r2SCAN+rVV10 gives C20H22B2N2O14 (P-1, No. 2) a 2p orbital population per C atom (occupied states) of 2.6, a normalized first moment of the occupied C 2p projected density of states about the VBM of -4.65 eV, a 1s orbital population per H atom (occupied states) of 0.5, a normalized first moment of the occupied H 1s projected density of states about the VBM of -6.09 eV, a 2p orbital population per B atom (occupied states) of 1.3 and a normalized first moment of the occupied B 2p projected density of states about the VBM of -4.15 eV.
r2SCAN gives Pt2CuAu6 (C2/m, No. 12) a 5d orbital population per Pt atom (occupied states) of 9.2, an occupied Pt 5d band center relative to the Fermi level of -2.62 eV, a 3d orbital population per Cu atom (occupied states) of 9.8, an occupied Cu 3d band center relative to the Fermi level of -2.26 eV, a 5d orbital population per Au atom (occupied states) of 9.7 and an occupied Au 5d band center relative to the Fermi level of -4.42 eV.
r2SCAN predicts that MoMn4Zn (F-43m, No. 216) has a 4d orbital population per Mo atom (occupied states) of 5.6, an occupied Mo 4d band center relative to the Fermi level of -2.49 eV, a 3d orbital population per Mn atom (occupied states) of 5.9, an occupied Mn 3d band center relative to the Fermi level of -2.47 eV, a 3d orbital population per Zn atom (occupied states) of 9.9 and an occupied Zn 3d band center relative to the Fermi level of -7.35 eV.
r2SCAN predicts that NaLiInF5 (C2/c, No. 15) has a 5s orbital population per In atom (occupied states) of 0.4, a normalized first moment of the occupied In 5s projected density of states about the VBM of -3.83 eV, a 5p orbital population per In atom (occupied states) of 0.5, a normalized first moment of the occupied In 5p projected density of states about the VBM of -2.14 eV, a 2p orbital population per F atom (occupied states) of 5.7 and a normalized first moment of the occupied F 2p projected density of states about the VBM of -1.06 eV.
r2SCAN+rVV10 predicts that C16H15NO4S (P-1, No. 2) has a 2p orbital population per C atom (occupied states) of 2.7, a normalized first moment of the occupied C 2p projected density of states about the VBM of -5.07 eV, a 1s orbital population per H atom (occupied states) of 0.6, a normalized first moment of the occupied H 1s projected density of states about the VBM of -5.88 eV, a 2p orbital population per O atom (occupied states) of 4.6 and a normalized first moment of the occupied O 2p projected density of states about the VBM of -3.78 eV.
r2SCAN+U gives CsMnMo2O8 (C2/m, No. 12) a 2p orbital population per O atom (occupied states) of 4.8 and a normalized first moment of the occupied O 2p projected density of states about the VBM of -2.83 eV.
r2SCAN gives Ce3Mg2Pt3Ga (Amm2, No. 38) a 5d orbital population per Ce atom (occupied states) of 2.4, an occupied Ce 5d band center relative to the Fermi level of -2.54 eV, a 4f orbital population per Ce atom (occupied states) of 1.2, an occupied Ce 4f band center relative to the Fermi level of -0.33 eV, a 5d orbital population per Pt atom (occupied states) of 9.0 and an occupied Pt 5d band center relative to the Fermi level of -3.58 eV.
r2SCAN gives BaRh6Bi4 (P-6m2, No. 187) a 5p orbital population per Ba atom (occupied states) of 5.9, an occupied Ba 5p band center relative to the Fermi level of -13.63 eV, a 4d orbital population per Rh atom (occupied states) of 8.5, an occupied Rh 4d band center relative to the Fermi level of -2.24 eV, a 6s orbital population per Bi atom (occupied states) of 1.7 and an occupied Bi 6s band center relative to the Fermi level of -11.74 eV.